Calculated properties

With vdW-DF2, we obtain for GaAlBAs2P (No. 5) (remark: doubtful: it includes the strain energy of another functional's geometry) an alloy formation enthalpy from the Imm2 parent compounds GaAlBP3 and GaAlBAs3 of 13.99 meV atom⁻¹.